Calculations on VFeSi2 (P2_1) with DFT-r2SCAN yield a shear modulus of 92 GPa and a Young's modulus of 233 GPa.

With DFT-r2SCAN, we obtain for Tm3Ni3Al (Cmcm) a shear modulus of 28 GPa and a Young's modulus of 78 GPa.

Calculations on DyAuIn2 (Cmcm) with DFT-r2SCAN yield a shear modulus of 33 GPa and a Young's modulus of 88 GPa.

With DFT-r2SCAN, we obtain for CdSnSbP (Cc) a shear modulus of 25 GPa and a Young's modulus of 65 GPa.

With DFT-r2SCAN, we obtain for Ag2S3 (Fdd2) a shear modulus of 8 GPa and a Young's modulus of 21 GPa.

With r2SCAN+U, we obtain for rhombohedral ferric fluoride a shear modulus of 37 GPa and a Young's modulus of 75 GPa.

Calculations on wurtz-stannite Cu2HgSiS4 with r2SCAN+rVV10 yield a shear modulus of 30 GPa and a Young's modulus of 80 GPa.

Calculations on IrAl2Si2 (C2/m) with DFT-PBEsol yield a shear modulus of 62 GPa and a Young's modulus of 163 GPa.